At the vdW-DF-C09 level, Zr3TiS4Se4 (space group Cm) (remark: doubtful: it includes the strain energy of another functional's geometry) shows an energy of mixing ΔE_mix (reference states: ZrSSe and TiSSe, both in space group P63mc) of 14.20 meV atom⁻¹.

According to rVV10, ZrTiS2Se2 (space group Cm) (remark: doubtful: the cell and its end members may not have kept one structure) has an energy of mixing ΔE_mix (reference states: ZrSSe and TiSSe, both in space group P63mc) of 19.76 meV atom⁻¹.

According to r²SCAN+D3(BJ)-ATM, ZrTi3S4Se4 (space group Cm) (remark: doubtful: it includes the strain energy of another functional's geometry) has an energy of mixing ΔE_mix (reference states: ZrSSe and TiSSe, both in space group P63mc) of 19.12 meV atom⁻¹.